First-principles data

| compound | space group | functional | result |
|---|---|---|---|
| TmZn3 | Pnma, #62 | r2SCAN | V/N 17.4 A^3/atom |
| MnMoS4 | Cmm2, #35 | r2SCAN+rVV10 | Mo quadrupolar coupling constant CQ (absolute value) 5.08 MHz; position of the highest-frequency peak in the molybdenum NQR spectrum 1.49 MHz |
| RbAgSeCl6 | P312, #149 | r2SCAN+rVV10 | centre of gravity of the occupied Cl 3p states with respect to the top of the valence band -2.42 eV |
| ErSi | Pnma, #62 | r2SCAN | elastic constant C44 67.8 GPa; elastic constant C55 69.5 GPa; elastic constant C66 103 GPa |
| AgCuScF6 | C2/c, #15 | r2SCAN | E_form -2.71 eV atom⁻¹ |
| Ce2Sm2C2I2Br3 | C2/m, #12 | r2SCAN+rVV10 | total magnetic moment without the Sm 4f contribution 2.14 μB per formula unit; magnetization excluding the Sm 4f moments 0.080 T; percentage spin polarisation at EF without the 4f moments of Sm 8.0 |
| CrNb3(PO4)6 | R3 | r2SCAN+U | calculated Eg (direct) 2.69 eV |
| La4Pt3Si | Pmm2, #25 | r2SCAN | unscreened free-carrier plasma energy ħω_p 3.48 eV; smallest principal Drude plasma energy ħω_p 1.81 eV; lowest plasmon energy 12.13 eV; −ε1/ε2 at 633 nm 0.04; opaque-surface solar absorptance α_sol 46 %; luminous transmittance T_lum for a 10 nm thin film 31 % |
| CaInIrO6 | P-31c, #163 | r2SCAN | bulk modulus B0 97 GPa |
| Hf3Ti3GeSi2 | P-62m | r2SCAN | calculated Eg^SOC 0.00 eV |
| W4Ni2C | Fd-3m, #227 | r2SCAN | electron occupation of the 5d subshell per tungsten atom 4.9; centre of gravity of the occupied W 5d states with respect to the Fermi energy -3.45 eV; electron occupation of the 3d subshell per nickel atom 8.7; centre of gravity of the occupied Ni 3d states with respect to the Fermi energy -2.66 eV; electron occupation of the 2p subshell per carbon atom 3.3; centre of gravity of the occupied C 2p states with respect to the Fermi energy -5.81 eV |
| Y2Pt | Pnma, #62 | r2SCAN | Re(ε) at 633 nm 0.93; imaginary part of the dielectric function at 633 nm 19 |